Computed values

As1 B1 Ba1 Ir2 in I4mm / PBEsol (remark: without LO-TO splitting) / highest phonon wavenumber at q = 0 (without LO–TO splitting): 491 cm^-1
Bi1 Sb3 Te6 in Imm2 / PBEsol (remark: without LO-TO splitting) / highest phonon wavenumber at q = 0 (without LO–TO splitting): 140 cm^-1
Bi1 Fr1 Na2 in Pmmn / PBEsol (remark: without LO-TO splitting) / highest phonon wavenumber at q = 0 (without LO–TO splitting): 177 cm^-1
C4 Nb1 Ta2 V1 in R-3m / PBEsol (remark: without LO-TO splitting) / highest phonon wavenumber at q = 0 (without LO–TO splitting): 694 cm^-1
Ca1 Ga2 Pt1 Rh1 in P4/nmm / PBEsol (remark: without LO-TO splitting) / highest phonon wavenumber at q = 0 (without LO–TO splitting): 257 cm^-1
P6 Sc5 Zr1 in C2/m / PBEsol (remark: without LO-TO splitting) / highest phonon wavenumber at q = 0 (without LO–TO splitting): 354 cm^-1
Co1 Ni1 Ru2 in R-3m / PBEsol (remark: without LO-TO splitting) / highest phonon wavenumber at q = 0 (without LO–TO splitting): 260 cm^-1
Ba2NiCu in R3m / MACE-MPA-0 (machine-learned potential) (remark: without LO-TO splitting) / highest phonon wavenumber at q = 0 (without LO–TO splitting): 135 cm^-1